DFT results

Task: estimate the HSE06+D3(BJ) result for a NH-decorated O vacancy near the interface of amorphous HfO$_2$ on a WS$_2$ monolayer (distance from interface 1 into the amorphous HfO$_2$: 1.1 Å) (remark: one site in one model; a metastable level; the passivant doesn't stay bonded at the defect; this method missed its lab check).
Answer: CTL (+2/+1) referenced to the VBM of single-layer WS$_2$ 1.41 eV